HfGeSi₄N₈ [No. 82] was studied in PET-MAD-S 1.6 (machine-learned potential), where its atomic volume equals 11 Å^3/atom. Within PBE+D3(BJ), a neutral Se vacancy (next to 3 Nb) in NbWSe4 [P-6m2] (24-atom cell, from the pure elements) is found to have a ΔEf of 2.6 eV. Nb₈Ni₂SnSi [No. 89] was studied in SevenNet-0 (machine-learned potential), where its polycrystalline transverse sound velocity equals 2.084 km/s and its elastic Debye temperature θD equals 273.5 K. Neutral Zn on the Cd site (Zn_{Cd}) (next to 3 S and 1 Se) in Cd₂Zn₃S₄Se [No. 8] (supercell size: 30 atoms) was studied in GGA-PBE, where its mean radial displacement of the defect's first coordination shell (positive outward) equals -0.157 angstrom and its maximum change in position of a host atom equals 0.233 angstrom. Within GGA-PBE, Zr2Au [I4/mmm] (remark: doubtful) is found to have a DOS near EF (about ±0.2 eV) of 0.533 states/eV per atom. Within GGA-PBEsol, Nb substituting for Mo (3-fold site) in Hf2Mo2C3 [R3m] (1 in 8) is found to have a DOS near EF (about ±0.4 eV) of 0.446 states/eV per atom. The (100) surface of Hf3SiO8 [Cmmm] (9.9 Å film) was studied in r²SCAN (remark: doubtful: it includes the strain energy of another functional's geometry), where its γ_surf equals 1.4 J/m2. Within DFT-LDA, RuIr₃O₈ [No. 65] is found to have a K0 of 327 GPa.